rev-vdW-DF2 predicts that trigonal Bi2SbTe3 in P-3m1 has a cell volume per atom of 34 Å^3/atom.

r²SCAN gives the (110) surface of orthorhombic YPd2Si in Pnma a γ_surf of 1.4 J m-2.

r2SCAN+rVV10 gives orthorhombic Ir2SnSb in Pmc21 a cell volume per atom of 19 Å^3/atom.

r²SCAN gives orthorhombic ZnInGaO4 in Cmcm a net spin moment of 0.0 μB/atom.

r2SCAN+rVV10 gives the (010) surface of orthorhombic Nd3S2I5 in Pnma a γ_surf of 0.2 J m-2.

r²SCAN predicts that Mg2Ti7O15 in P21/m has a density ρ of 3.77 g cm⁻³, an energy above the lowest-energy combination of other phases of -1 meV/atom, an E_coh of 6.55 eV per atom and an electronic density of states at the Fermi level N(E_F) of 0.17 per eV per atom.

r²SCAN gives U2Fe2Sn in P4/mbm a net spin moment of 0.2 μB/atom.

an optimally tuned hybrid (PBE-based) predicts that monoclinic K2Zn2O3 in P21/c has a SR exact-exchange weight from optimal tuning of 27.6 % and a mean-square spread of the Wannier orbital chosen for optimal tuning of 1.13 Å².